OH-terminated a-Al2O3, reconstructed, with 3.6 F/nm² substituted for OH, recoil ejection of AlF from the surface, one trajectory at a recoil energy of 28.56 eV, collective outward-normal kick to AlF including bridging ligands, 4 Al-O and 1 F-Al surface bonds, Al 2.39 Å below the highest atom, 1.11 nm² cell, 0 K by r2SCAN molecular dynamics (remark: a learned potential made the glass) => z(42.89 fs) − z(0) for AlF 3.57 Å, z(51.81 fs) − z(0) for AlF 4.02 Å, z(63.55 fs) − z(0) for AlF 4.55 Å, z(74.8 fs) − z(0) for AlF 5.00 Å, z(87.94 fs) − z(0) for AlF 5.53 Å